Calculated properties

| Compound | Method | Result |
|---|---|---|
| Si jump around site 1 (Si-O-Si bond angles of 118° and 132°) along O-Si⁴⁺-O in Si(001)/SiO2 interface model A | HSE06 (CP2K, on relaxed structures) | ΔEf referenced to the same atom in the Si crystal 4.72 eV; E_final − E_initial for the jump -0.948 eV |
| O-to-O hopping of phosphorus across Si⁴⁺ in glassy SiO2 (model A, around site 134, ∠SiOSi = 171° and 138°) | HSE06 | ΔEf referenced to the same atom in the Si crystal 3.23 eV; E_final − E_initial for the jump -0.575 eV |
| Ge diffusion via the O–Si⁴⁺–O path around site 18 (∠Si–O–Si = 144° and 154°) in Si(001)/SiO2 interface model A at a strain of +0.7% | HSE06 (VASP, on relaxed structures, test path: True) | ΔEf referenced to the same atom in the Si crystal 2.84 eV; migration barrier 1.52 eV |
| Sb diffusion via the O–Si⁴⁺–O path at the SiO2/Si(111) interface (model A, around site 7, ∠Si–O–Si = 131° and 127°) | HSE06 | ΔEf referenced to the same atom in the Si crystal 3.80 eV; E_final − E_initial for the jump 1.04 eV |